First-principles data

Task: estimate the rev-vdW-DF2 result for Sr3ZrHfTiO9 (space group Amm2, No. 38).
Answer: computed E_gap 2.52 eV

Task: estimate the PBE result for CaZrRh2In10 (space group Pmmm, No. 47).
Answer: E_f -0.32 eV atom⁻¹